First-principles data

Calculations on BePb4SSe4 (I4mm) (at 3 GPa) with rev-vdW-DF2 yield a lattice constant a of 4.179 Å, a lattice constant c of 28.73 Å, a density of 7.848 g/cm³, a mean distance to the nearest neighbour of 2.625 Å, a shortest distance from Se to its first shell of neighbours of 2.233 Å and a longest distance from Se to its first shell of neighbours of 2.964 Å. Calculations on In<sub>2</sub>Ga<sub>3</sub>AsN<sub>4</sub> (P1, no. 1) (+0.8% uniaxial strain parallel to [001]) with GFN1-xTB (tight binding) yield an energy relative to the unstrained cell of 0.324 meV/atom and a uniaxial stress, positive in tension of 0.829 GPa.